Calculated properties

Cr6Cu2CN in Fm-3m was studied in DFT-PBE, where its formation energy equals 0.07 eV/atom.
Within DFT (LDA), Ge2Si6Ti5W3 in Pmm2 (remark: doubtful: it includes the strain energy of another functional's geometry) is found to have a formation energy of -0.37 eV/atom.
Within DFT-PBE, CNNbTa in Pmm2 is found to have a formation energy of -0.72 eV/atom.
Co2NiSi6 in I4/mmm was studied in DFT-PBE (remark: doubtful: it includes the strain energy of another functional's geometry), where its formation energy equals -0.44 eV/atom.
Within DFT-PBEsol, InAl5N6 in Cm is found to have a formation energy of -1.22 eV/atom.
Within PET-OMAD-S (machine-learned potential), C5NbTa4 in C2/m is found to have a formation energy of -0.68 eV/atom.
Within DFT-PBE, MnTe2Zn in R3m (remark: not the ground state; doubtful: it includes the strain energy of another functional's geometry) is found to have a formation energy of -0.19 eV/atom.
As2In5P3 in Cm was studied in DFT-PBE (remark: doubtful: it includes the strain energy of another functional's geometry), where its formation energy equals -0.24 eV/atom.